[DFT (PBE)] trigonal In₂HfZrSi₂ (P3̄m1), P = 2 GPa: change in cell volume = -1.953 %
[r2SCAN meta-GGA] tetragonal InCuO (P4₃22), P = 4.5 GPa: change in cell volume = -6.894 %
[DFT (PBEsol)] tetragonal Cd₂InSbO₂ (I4/mmm), P = 2.5 GPa: change in cell volume = -2.683 %
[DFT (PBEsol)] tetragonal Ni₂NH (P4̄m2), P = 4 GPa: change in cell volume = -2.023 %
[DFT (PBE)] tetragonal YNi₂B₂C (yttrium nickel borocarbide) (I4/mmm), P = 10 GPa: change in cell volume = -4.758 %
[r2SCAN meta-GGA] trigonal GaAlBN₃ (P3m1), P = 3 GPa: change in cell volume = -1.259 %
[DFT (PBEsol)] tetragonal La₂MnAlO₆ (P4/mmm), P = 8 GPa: change in cell volume = -3.629 %
[DFT (PBE)] Ruddlesden-Popper Ba2PbO4 (I4/mmm), at 10 GPa: change in cell volume = -9.009 %
[DFT (PBEsol)] rhombohedral BaSc₂SnO₆ (R32), P = 12 GPa: change in cell volume = -7.801 %
[DFT (PBEsol)] GeZr4O10 (I4/mmm), at 8 GPa: change in cell volume = -3.042 %
[DFT (PBEsol)] MgNiTi2O6 (R3), at 7.5 GPa: change in cell volume = -3.639 %
[PBE+D3(BJ)] rhombohedral PbSnSb₂ (R3m), P = 1 GPa: change in cell volume = -3.634 %
[r2SCAN+D3(BJ)] trigonal W₄S₃Se₄Te (P3m1), P = 1.5 GPa: change in cell volume = -2.922 %
[DFT (PBE)] orthorhombic Na₂Bi₂SO₃ (Imm2), P = 1 GPa: change in cell volume = -2.762 %
[DFT (PBEsol)] tetragonal Y₂AgO₄ (I4/mmm), P = 4 GPa: change in cell volume = -2.664 %
[r2SCAN+D3(BJ)] hexagonal W₂MoReS₈ (P6̄m2), P = 2 GPa: change in cell volume = -3.716 %
[r2SCAN meta-GGA] Y2PTe2S (P-3m1), at 4 GPa: change in cell volume = -5.375 %
[DFT (PBEsol)] NaNbO2S (P4/mmm), at 10 GPa: change in cell volume = -6.116 %
[DFT (PBEsol)] tetragonal TiS₂ (titanium disulfide) (I4̄2d), P = 1.5 GPa: change in cell volume = -7.717 %
[DFT (PBEsol)] tetragonal Pb₂HfTiO₆ (P4/mmm), P = 15 GPa: change in cell volume = -6.765 %
[DFT (PBE)] rhombohedral Ba₂HgB₂O₆ (R3̄m), P = 2.5 GPa: change in cell volume = -3.239 %
[DFT (PBE)] trigonal In₂GaAsSb₂ (P3m1), P = 1.5 GPa: change in cell volume = -3.219 %
[DFT (PBEsol)] rhombohedral In₂PSb (R3m), P = 8 GPa: change in cell volume = -10.95 %
[r2SCAN meta-GGA] tetragonal LuNbO₄ (lutetium niobate) (P4̄m2), P = 2.5 GPa: change in cell volume = -1.290 %
[DFT (PBE)] rhombohedral Sn₄GeSeTe₄ (R3m), P = 1.5 GPa: change in cell volume = -4.197 %
[DFT (PBEsol)] rhombohedral LiZn (R3̄m), P = 1.5 GPa: change in cell volume = -3.164 %
[DFT (PBEsol)] tetragonal AlVO₄ (aluminum vanadate) (P4̄2₁m), P = 16 GPa: change in cell volume = -7.811 %
[DFT (PBEsol)] tetragonal YTaO₄ (yttrium tantalate) (P4̄m2), P = 3 GPa: change in cell volume = -1.527 %
[r2SCAN meta-GGA] matlockite-type BaFCl, P = 1 GPa: change in cell volume = -1.979 %
[DFT-LDA] tetragonal Cu₂NI (I4̄m2), P = 8 GPa: change in cell volume = -7.181 %
[DFT (PBEsol)] tetragonal VMoN₂ (P4/mmm), P = 9 GPa: change in cell volume = -2.512 %
[r2SCAN meta-GGA] tetragonal HfTiV₄H₈ (I4̄), P = 8 GPa: change in cell volume = -4.069 %